interstitial H in amorphous In-Si oxide (In:Si = 5:1) (charge -1, with H bonded to In at 1.70 Å, and 2.27 Å from the nearest O) was studied in r2SCAN meta-GGA (remark: a learned potential made the glass; this method's wavenumbers just missed their lab check), where its highest-frequency H vibrational mode (harmonic) equals 1857 cm-1 and its net charge on H by Bader partitioning equals -0.26 e.
H_O (one H on an O site) in amorphous In-Ga-Zn oxide with In:Ga:Zn = 2:1:2 (charge -1, with H bonded to Ga at 1.68 Å, Zn at 1.88 Å, In at 2.42 Å, and 2.77 Å from the nearest O) was studied in r2SCAN meta-GGA (remark: a learned potential made the glass; this method's wavenumbers just missed their lab check), where its highest-frequency H vibrational mode (harmonic) equals 1356 cm-1 and its net charge on H by Bader partitioning equals -0.47 e.
interstitial H in amorphous In-Sn oxide (In:Sn = 9:1) (charge -1, with H bonded to In at 1.91 Å, In at 1.99 Å, and 2.41 Å from the nearest O) was studied in r2SCAN meta-GGA (remark: a learned potential made the glass; this method's wavenumbers just missed their lab check), where its highest-frequency H vibrational mode (harmonic) equals 1462 cm-1 and its net charge on H by Bader partitioning equals -0.46 e.
Within r2SCAN meta-GGA, H_O in a-GaZnO (Ga:Zn = 1:1) (+1 charge state, H–Ga and H–Zn bond lengths 1.61 and 1.67 Å, shortest H···O distance 2.42 Å) (remark: a learned potential made the glass; this method's wavenumbers just missed their lab check) is found to have a highest-frequency H vibrational mode (harmonic) of 1881 cm-1 and a net charge on H by Bader partitioning of -0.44 e.
H interstitial in amorphous In-Zn-O (In:Zn = 1:2) (-1 charge state, H–Zn bond lengths 1.65 Å and 1.81 Å, shortest H···O distance 2.42 Å) was studied in r2SCAN meta-GGA (remark: a learned potential made the glass; this method's wavenumbers just missed their lab check), where its highest-frequency H vibrational mode (harmonic) equals 1467 cm-1 and its net charge on H by Bader partitioning equals -0.44 e.
Within r2SCAN meta-GGA, H_O (one H on an O site) in amorphous In-Sn-Zn oxide with In:Sn:Zn = 3:1:2 (-1 charge state, H–In bond lengths 1.93 Å and 2.01 Å, shortest H···O distance 2.76 Å) (remark: a learned potential made the glass; this method's wavenumbers just missed their lab check) is found to have a highest-frequency H vibrational mode (harmonic) of 1295 cm-1 and a net charge on H by Bader partitioning of -0.49 e.
Within r2SCAN meta-GGA, H_O in a-InGaO (In:Ga = 1:1) (+1 charge state, H–In and H–Ga bond lengths 1.85 and 2.07 Å, shortest H···O distance 2.63 Å) (remark: a learned potential made the glass; this method's wavenumbers just missed their lab check) is found to have a highest-frequency H vibrational mode (harmonic) of 1328 cm-1 and a net charge on H by Bader partitioning of -0.46 e.
Within r2SCAN meta-GGA, H_O in a-InZnO (In:Zn = 5:1) (-1 charge state, H–In bond lengths 1.84 Å and 2.18 Å, shortest H···O distance 2.62 Å) (remark: a learned potential made the glass; this method's wavenumbers just missed their lab check) is found to have a highest-frequency H vibrational mode (harmonic) of 1438 cm-1 and a net charge on H by Bader partitioning of -0.49 e.
Within r2SCAN meta-GGA, one hydrogen atom at an oxygen vacancy site in a-InGaZnO<sub>4</sub> (cooling rate of 270 K/ps) (q = -1, d(H–Ga) = 1.59 Å, d<sub>min</sub>(H···O) = 2.49 Å) (remark: a learned potential made the glass; this method's wavenumbers just missed their lab check) is found to have a highest-frequency H vibrational mode (harmonic) of 1786 cm-1 and a net charge on H by Bader partitioning of -0.41 e.
Within r2SCAN meta-GGA, H interstitial in amorphous Ga-Zn-O (Ga:Zn = 1:2) (-1 charge state, H–Zn bond lengths 1.71 Å and 1.72 Å, shortest H···O distance 2.76 Å) (remark: a learned potential made the glass; this method's wavenumbers just missed their lab check) is found to have a highest-frequency H vibrational mode (harmonic) of 1508 cm-1 and a net charge on H by Bader partitioning of -0.46 e.
Within r2SCAN meta-GGA, hydrogen interstitial (H_i) in amorphous Ga<sub>2</sub>O<sub>3</sub> (-1 charge state, H–Ga bond lengths 1.58 Å and 2.06 Å, shortest H···O distance 2.50 Å) (remark: a learned potential made the glass; this method's wavenumbers just missed their lab check) is found to have a highest-frequency H vibrational mode (harmonic) of 1861 cm-1 and a net charge on H by Bader partitioning of -0.43 e.
H interstitial in amorphous In-Zn-O (In:Zn = 2:1) (-1 charge state, H–Zn and H–In bond lengths 1.66 and 1.96 Å, shortest H···O distance 2.45 Å) was studied in r2SCAN meta-GGA (remark: a learned potential made the glass; this method's wavenumbers just missed their lab check), where its highest-frequency H vibrational mode (harmonic) equals 1491 cm-1 and its net charge on H by Bader partitioning equals -0.44 e.
amorphous indium gallium zinc oxide (In:Ga:Zn = 1:1:4 in atomic ratio) with interstitial hydrogen (-1 charge state, H–In bond lengths 1.80 Å and 2.05 Å, shortest H···O distance 2.53 Å) was studied in r2SCAN meta-GGA (remark: a learned potential made the glass; this method's wavenumbers just missed their lab check), where its highest-frequency H vibrational mode (harmonic) equals 1611 cm-1 and its net charge on H by Bader partitioning equals -0.43 e.
H_O (one H on an O site) in amorphous In-Ga-Zn oxide with In:Ga:Zn = 2:1:3 (charge -1, with H bonded to Zn at 1.74 Å, Zn at 1.79 Å, Zn at 2.09 Å, Zn at 2.17 Å, and 2.51 Å from the nearest O) was studied in r2SCAN meta-GGA (remark: a learned potential made the glass; this method's wavenumbers just missed their lab check), where its highest-frequency H vibrational mode (harmonic) equals 1286 cm-1 and its net charge on H by Bader partitioning equals -0.48 e.
H_O in a-GaZnO (Ga:Zn = 5:1) (q = +1, d(H–Ga) = 1.55 Å, d<sub>min</sub>(H···O) = 2.47 Å) was studied in r2SCAN meta-GGA (remark: a learned potential made the glass; this method's wavenumbers just missed their lab check), where its highest-frequency H vibrational mode (harmonic) equals 1932 cm-1 and its net charge on H by Bader partitioning equals -0.36 e.
Within r2SCAN meta-GGA, H_O (one H on an O site) in amorphous In-Ga-Zn oxide with In:Ga:Zn = 1:2:1 (+1 charge state, H–Ga and H–In bond lengths 1.61 and 2.00 Å, shortest H···O distance 2.59 Å) (remark: a learned potential made the glass; this method's wavenumbers just missed their lab check) is found to have a highest-frequency H vibrational mode (harmonic) of 1748 cm-1 and a net charge on H by Bader partitioning of -0.46 e.
interstitial H in amorphous In-Ga-Zn oxide (In:Ga:Zn = 3:2:1) (charge -1, with H bonded to In at 1.76 Å, In at 2.23 Å, and 2.57 Å from the nearest O) was studied in r2SCAN meta-GGA (remark: a learned potential made the glass; this method's wavenumbers just missed their lab check), where its highest-frequency H vibrational mode (harmonic) equals 1657 cm-1 and its net charge on H by Bader partitioning equals -0.39 e.
Within r2SCAN meta-GGA, H_O (one H on an O site) in amorphous In-Ga-Zn oxide with In:Ga:Zn = 1:3:6 (+1 charge state, H–Zn bond lengths 1.58 Å and 1.75 Å, shortest H···O distance 2.57 Å) (remark: a learned potential made the glass; this method's wavenumbers just missed their lab check) is found to have a highest-frequency H vibrational mode (harmonic) of 1744 cm-1 and a net charge on H by Bader partitioning of -0.41 e.
Within r2SCAN meta-GGA, interstitial H in amorphous In2O3 (charge -1, with H bonded to In at 1.88 Å, In at 1.94 Å, and 2.61 Å from the nearest O) (remark: a learned potential made the glass; this method's wavenumbers just missed their lab check) is found to have a highest-frequency H vibrational mode (harmonic) of 1512 cm-1 and a net charge on H by Bader partitioning of -0.46 e.
Within r2SCAN meta-GGA, H interstitial in amorphous Ga-Zn-O (Ga:Zn = 2:1) (charge q = -1, H threefold coordinated to Zn at 1.72, 1.81 and 1.92 Å, with its closest O 2.60 Å away) (remark: a learned potential made the glass; this method's wavenumbers just missed their lab check) is found to have a highest-frequency H vibrational mode (harmonic) of 1438 cm-1 and a net charge on H by Bader partitioning of -0.46 e.
H_O in a-SnZnO (Sn:Zn = 1:2) (+1 charge state, H–Sn and H–Zn bond lengths 1.85 and 1.92 Å, shortest H···O distance 2.52 Å) was studied in r2SCAN meta-GGA (remark: a learned potential made the glass; this method's wavenumbers just missed their lab check), where its highest-frequency H vibrational mode (harmonic) equals 1453 cm-1 and its net charge on H by Bader partitioning equals -0.48 e.
amorphous indium gallium zinc oxide (In:Ga:Zn = 2:1:1 in atomic ratio) with interstitial hydrogen (-1 charge state, H–Zn bond lengths 1.61 Å and 1.73 Å, shortest H···O distance 2.55 Å) was studied in r2SCAN meta-GGA (remark: a learned potential made the glass; this method's wavenumbers just missed their lab check), where its highest-frequency H vibrational mode (harmonic) equals 1663 cm-1 and its net charge on H by Bader partitioning equals -0.44 e.
Within r2SCAN meta-GGA, amorphous indium gallium zinc oxide (In:Ga:Zn = 3:1:2 in atomic ratio) with interstitial hydrogen (-1 charge state, H–In bond lengths 1.90 Å and 1.95 Å, shortest H···O distance 2.47 Å) (remark: a learned potential made the glass; this method's wavenumbers just missed their lab check) is found to have a highest-frequency H vibrational mode (harmonic) of 1323 cm-1 and a net charge on H by Bader partitioning of -0.44 e.
Within r2SCAN meta-GGA, amorphous indium gallium zinc oxide (In:Ga:Zn = 5:1:3 in atomic ratio) with interstitial hydrogen (-1 charge state, H–In bond lengths 1.80 Å and 1.93 Å, shortest H···O distance 2.55 Å) (remark: a learned potential made the glass; this method's wavenumbers just missed their lab check) is found to have a highest-frequency H vibrational mode (harmonic) of 1683 cm-1 and a net charge on H by Bader partitioning of -0.44 e.
H_O (one H on an O site) in amorphous In-Ga-Zn oxide with In:Ga:Zn = 1:3:2 (q = -1, d(H–Ga) = 1.58 Å, d<sub>min</sub>(H···O) = 2.57 Å) was studied in r2SCAN meta-GGA (remark: a learned potential made the glass; this method's wavenumbers just missed their lab check), where its highest-frequency H vibrational mode (harmonic) equals 1802 cm-1 and its net charge on H by Bader partitioning equals -0.45 e.
Within r2SCAN meta-GGA, interstitial H in amorphous In-Ga oxide (In:Ga = 3:1) (charge -1, with H bonded to In at 1.74 Å, In at 2.09 Å, and 2.40 Å from the nearest O) (remark: a learned potential made the glass; this method's wavenumbers just missed their lab check) is found to have a highest-frequency H vibrational mode (harmonic) of 1849 cm-1 and a net charge on H by Bader partitioning of -0.42 e.
Within r2SCAN meta-GGA, H_O (one H on an O site) in amorphous In-Ga-Zn oxide with In:Ga:Zn = 1:1:2 (-1 charge state, H–Zn bond lengths 1.64 Å and 1.79 Å, shortest H···O distance 2.58 Å) (remark: a learned potential made the glass; this method's wavenumbers just missed their lab check) is found to have a highest-frequency H vibrational mode (harmonic) of 1506 cm-1 and a net charge on H by Bader partitioning of -0.44 e.
H_O (one H on an O site) in amorphous In-Ga-Zn oxide with In:Ga:Zn = 4:1:1 (charge q = -1, H threefold coordinated to In at 1.85, 1.99 and 2.35 Å, with its closest O 2.44 Å away) was studied in r2SCAN meta-GGA (remark: a learned potential made the glass; this method's wavenumbers just missed their lab check), where its highest-frequency H vibrational mode (harmonic) equals 1483 cm-1 and its net charge on H by Bader partitioning equals -0.47 e.
amorphous indium gallium zinc oxide (In:Ga:Zn = 3:1:1 in atomic ratio) with interstitial hydrogen (-1 charge state, H–In bond lengths 1.89 Å and 2.20 Å, shortest H···O distance 2.53 Å) was studied in r2SCAN meta-GGA (remark: a learned potential made the glass; this method's wavenumbers just missed their lab check), where its highest-frequency H vibrational mode (harmonic) equals 1275 cm-1 and its net charge on H by Bader partitioning equals -0.48 e.
Within r2SCAN meta-GGA, interstitial H in amorphous In-Ga-Sn oxide (In:Ga:Sn = 4:1:1) (charge -1, with H bonded to In at 1.80 Å, In at 1.89 Å, and 2.43 Å from the nearest O) (remark: a learned potential made the glass; this method's wavenumbers just missed their lab check) is found to have a highest-frequency H vibrational mode (harmonic) of 1697 cm-1 and a net charge on H by Bader partitioning of -0.41 e.
an O vacancy holding one H in amorphous In-Ga-Zn oxide (In:Ga:Zn = 10:1:1) (charge -1, with H bonded to Ga at 1.55 Å, and 2.75 Å from the nearest O) was studied in r2SCAN meta-GGA (remark: a learned potential made the glass; this method's wavenumbers just missed their lab check), where its highest-frequency H vibrational mode (harmonic) equals 1922 cm-1 and its net charge on H by Bader partitioning equals -0.41 e.
Within r2SCAN meta-GGA, an O vacancy holding one H in amorphous In-Ga-Zn oxide (In:Ga:Zn = 2:3:1) (charge +1, with H bonded to Ga at 1.60 Å, In at 1.89 Å, and 2.53 Å from the nearest O) (remark: a learned potential made the glass; this method's wavenumbers just missed their lab check) is found to have a highest-frequency H vibrational mode (harmonic) of 1950 cm-1 and a net charge on H by Bader partitioning of -0.44 e.